Task: estimate the r2SCAN+rVV10 with HSE06 band edges result for ZnF₂ (100) [P4₂/mnm] contacted by Ag₃Sn (001) [Pmmn] (remark: this method failed a lab check: a barrier's change between two metals on one substrate).
Answer: electron barrier 0.42 eV and hole barrier 5.73 eV

Q: What does r2SCAN+rVV10 with HSE06 band edges give for P63/mmc Ti2GaN(0001) on Pnma YScO3(100) (remark: this method failed a lab check: a barrier's change between two metals on one substrate)?
A: The electron barrier is 1.25 eV and the hole barrier is 5.05 eV.

Task: estimate the r2SCAN with HSE06 band edges result for AlGaN₂ (000-1) with a Pt₂Ga₃ overlayer (remark: this method failed its lab check).
Answer: electron barrier 1.91 eV and hole barrier 2.28 eV

Q: What does r2SCAN with HSE06 band edges give for AlN (10-10) with a La overlayer (remark: this method failed its lab check)?
A: The electron barrier is 2.55 eV and the hole barrier is 3.06 eV.

Task: estimate the r2SCAN+rVV10 with HSE06 band edges result for In(101) on ZrO2(001) (tetragonal zirconia structure).
Answer: electron barrier 0.97 eV

Q: What does r2SCAN with HSE06 band edges give for 4H-SiC (0001) with a VB overlayer (remark: this method failed its lab check)?
A: The electron barrier is 1.14 eV and the hole barrier is 1.99 eV.

Q: What does r2SCAN with HSE06 band edges give for ZnO (0001) with an YB₁₂ overlayer (remark: this method failed its lab check)?
A: The electron barrier is 0.56 eV and the hole barrier is 1.94 eV.

Task: estimate the r2SCAN+rVV10 with HSE06 band edges result for B₆As (10-11) [R-3m] contacted by PrPt₂ (110) [Fd-3m] (remark: this method failed a lab check: a barrier's change between two metals on one substrate; 4f levels left out).
Answer: electron barrier 2.02 eV and hole barrier 1.37 eV

Task: estimate the r2SCAN with HSE06 band edges result for Mo3Ga on Ge(001) (remark: this method failed its lab check).
Answer: electron barrier 0.56 eV and hole barrier 0.10 eV

Q: What does r2SCAN with HSE06 band edges give for AlGaN₂ (0001) with a ZrCu₅ overlayer (remark: this method failed its lab check)?
A: The electron barrier is 1.56 eV and the hole barrier is 2.63 eV.

Q: What does r2SCAN+rVV10 with HSE06 band edges give for AgGaS₂ (101) [I-42d] contacted by Fe (100) [Im-3m] (remark: this method failed a lab check: a barrier's change between two metals on one substrate)?
A: The electron barrier is 1.24 eV and the hole barrier is 1.03 eV.

Q: What does r2SCAN+rVV10 with HSE06 band edges give for Os(0001) on LiNbO3(11−20) (lithium niobate structure)?
A: The electron barrier is 1.38 eV.

Q: What does r2SCAN with HSE06 band edges give for 3C-SiC (001) with a BePd overlayer (remark: this method failed its lab check)?
A: The electron barrier is 0.57 eV and the hole barrier is 1.65 eV.

Task: estimate the r2SCAN+rVV10 with HSE06 band edges result for P63/mmc Ti2AlC(0001) on P-4m2 AlInP2(112) [zincblende (110)] (remark: this method failed a lab check: a barrier's change between two metals on one substrate).
Answer: electron barrier 0.80 eV and hole barrier 1.38 eV

Task: estimate the r2SCAN+rVV10 with HSE06 band edges result for a Nb (110) coating on KBr (001) (rock salt type).
Answer: electron barrier 1.28 eV

Task: estimate the r2SCAN with HSE06 band edges result for InP (001) with a ScAg₄ overlayer (remark: this method failed its lab check).
Answer: electron barrier 0.05 eV and hole barrier 1.28 eV

Q: What does r2SCAN+rVV10 with HSE06 band edges give for RuSi (100) [P2₁3] contacted by Nb₂Se₃ (10-1) [P2₁/m] (remark: this method failed a lab check: a barrier's change between two metals on one substrate)?
A: The electron barrier is 0.45 eV and the hole barrier is 0.25 eV.

Task: estimate the r2SCAN with HSE06 band edges result for V3Si on H-terminated diamond(111) (remark: this method failed its lab check).
Answer: electron barrier 4.74 eV and hole barrier 0.56 eV

Q: What does r2SCAN with HSE06 band edges give for ZnO (0001) with a Ta₂Co overlayer (remark: this method failed its lab check)?
A: The electron barrier is -1.07 eV and the hole barrier is 3.57 eV.

Q: What does r2SCAN with HSE06 band edges give for Ge (110) with a SrSi overlayer?
A: The electron barrier is 0.76 eV and the hole barrier is -0.10 eV.

Task: estimate the r2SCAN with HSE06 band edges result for SiGe (110) with an YIr overlayer (remark: this method failed its lab check).
Answer: electron barrier 0.84 eV and hole barrier 0.20 eV

Q: What does r2SCAN with HSE06 band edges give for α-Ga₂O₃ (0001) with an Ag overlayer (remark: this method failed its lab check)?
A: The electron barrier is 1.81 eV and the hole barrier is 2.81 eV.

Task: estimate the r2SCAN with HSE06 band edges result for 6H-SiC (000-1) with a HfNi₂Ga overlayer (remark: this method failed its lab check).
Answer: electron barrier 1.33 eV and hole barrier 1.58 eV

Task: estimate the r2SCAN+rVV10 with HSE06 band edges result for RbAgO (110) [I4/mmm] contacted by Ta₄AlC₃ (0001) [P6₃/mmc] (remark: this method failed a lab check: a barrier's change between two metals on one substrate).
Answer: electron barrier 0.75 eV and hole barrier 2.13 eV

Q: What does r2SCAN with HSE06 band edges give for SiGe (110) with a ScSi overlayer?
A: The electron barrier is 0.76 eV and the hole barrier is 0.28 eV.

Q: What does r2SCAN+rVV10 with HSE06 band edges give for a Na (110) coating on CaTiO₃ (001) (orthorhombic perovskite type)?
A: The electron barrier is -0.15 eV.

Q: What does r2SCAN+rVV10 with HSE06 band edges give for TlF (001) [Pbcm] contacted by Ir₃Si₄ (100) [Pnma] (remark: this method failed a lab check: a barrier's change between two metals on one substrate)?
A: The electron barrier is 0.50 eV and the hole barrier is 3.00 eV.

Task: estimate the r2SCAN with HSE06 band edges result for Si (110) with an α-FeSi₂ overlayer, with interfacial B (remark: this method failed its lab check).
Answer: electron barrier 0.90 eV and hole barrier 0.22 eV

Task: estimate the r2SCAN with HSE06 band edges result for Ta2C on 6H-SiC(0001) (remark: this method failed its lab check).
Answer: electron barrier 0.05 eV and hole barrier 2.86 eV

Q: What does r2SCAN+rVV10 with HSE06 band edges give for ZrSe₃ (001) [P2₁/m] contacted by Co₂Si (101) [Pnma] (remark: this method failed a lab check: a barrier's change between two metals on one substrate)?
A: The electron barrier is 0.09 eV and the hole barrier is 0.86 eV.

Q: What does HSE06 hybrid DFT give for germanium replacing silicon at the interface between type-A CoSi₂(111) and Si(111) (1.95×10¹⁴ per cm²) (remark: an idealized interface; the same calculation in r2SCAN failed its lab check)?
A: The electron barrier is 0.31 eV and the hole barrier is 0.85 eV.

Q: What does r2SCAN with HSE06 band edges give for 4H-SiC (0001) with a NiSi₂ overlayer (remark: this method failed its lab check)?
A: The electron barrier is 1.09 eV and the hole barrier is 2.04 eV.
As measured, NiSi2 on SiC (6H) has a Schottky barrier for electrons of 0.4 eV (300 K, n-type, I-V).